Calculated properties

When the reaction Ru(C2H5)Cp(CO)2* → RuCp(CO)2* + C2H5* on Ru(0001) precovered with 7.5 NH per nm² (1.59 nm² cell) is calculated with harmonic transition-state theory on RPBE//rev-vdW-DF2 (remark: may be too fast, as any rise to the separated fragments isn't counted; the reactant is unbound in this method, so this means little), the decadic logarithm of the forward rate coefficient in s⁻¹ at 200 °C is 1.8, the decadic logarithm of the forward rate coefficient in s⁻¹ at 300 °C is 3.7 and the decadic logarithm of the forward rate coefficient in s⁻¹ at 400 °C is 5.1.
When the TiI* ⟶ Ti* + I* dissociation on the Si-terminated (111) facet of TiSi2 (C54 phase) is calculated with harmonic transition-state theory on r2SCAN+rVV10//rev-vdW-DF2 (remark: the same calculation in rev-vdW-DF2 missed its lab check on barriers), the decadic logarithm of the forward rate coefficient in s⁻¹ at 200 °C is 3.3, the decadic logarithm of the forward rate coefficient in s⁻¹ at 300 °C is 4.9, the decadic logarithm of the forward rate coefficient in s⁻¹ at 400 °C is 6.0 and the log10 of the reverse rate constant in s⁻¹ at 300 °C, per site at unit coverages is 12.1.
When the reaction AlF* + H* → Al* + HF* on W(110) is calculated with harmonic transition-state theory on RPBE//rev-vdW-DF2, the log10 of the forward rate constant in s⁻¹ at 200 °C, per site at unit coverages is -13.2, the log10 of the forward rate constant in s⁻¹ at 300 °C, per site at unit coverages is -8.4, the log10 of the forward rate constant in s⁻¹ at 400 °C, per site at unit coverages is -4.9 and the log10 of the reverse rate constant in s⁻¹ at 300 °C, per site at unit coverages is 13.1.
We ran harmonic transition-state theory on optB88-vdW//rev-vdW-DF2 on the reaction Rh(C2H4)2(Cp)* → Rh(C2H4)(Cp)* + C2H4* on Rh(111) precovered with 5.7 NH per nm² (1.57 nm² cell) (remark: the same calculation in rev-vdW-DF2 missed its lab check on clean surfaces' barriers; may be too fast, as any rise to the separated fragments isn't counted) and found that its decadic logarithm of the forward rate coefficient in s⁻¹ at 200 °C is -0.8, its decadic logarithm of the forward rate coefficient in s⁻¹ at 300 °C is 2.0, its decadic logarithm of the forward rate coefficient in s⁻¹ at 400 °C is 3.9 and its common logarithm of the reaction probability per surface collision from the gas phase at 300 °C, layer blocking not included is -7.0.